Simulation summary

Task: estimate the r2SCAN+rVV10 result for a freestanding sheet of monoclinic ZrSe$_{3}$ (P2$_{1}$/m) (1 ML).
Answer: ionization potential (IP) 5.64 eV

Task: estimate the GGA-PBE result for a (001) slab of cubic SnTe (12.8 Å thick film).
Answer: ionization potential (IP) 4.09 eV

Q: What does DFT-LDA give for the antifluorite potassium hexachloroplatinate (111) surface (11.5 Å slab)?
A: The ionization potential (IP) is 6.60 eV.

Task: estimate the GGA-PBE result for a (11$\bar{2}$0) slab of trigonal CdZnS$_{2}$ (P3m1) (6.0 Å thick film).
Answer: ionization potential (IP) 6.11 eV

Q: What does r²SCAN give for a (11$\bar{2}$0) slab of rhombohedral KYS$_{2}$ (R$\bar{3}$m) (10.1 Å thick film)?
A: The ionization potential (IP) is 4.65 eV.

Task: estimate the GGA-PBEsol result for a (10$\bar{1}$0) slab of trigonal PbSi$_{5}$C$_{6}$ (P31m) (9.6 Å thick film).
Answer: ionization potential (IP) 6.05 eV

Q: What does revPBE+D3(BJ) give for a (110) slab of B3 AlP (11.6 Å thick film)?
A: The ionization potential (IP) is 5.77 eV.

Q: What does GGA-PBE give for a (11$\bar{2}$0) slab of trigonal HgZnBiBr (P3m1) (9.4 Å thick film)?
A: The ionization potential (IP) is 4.66 eV.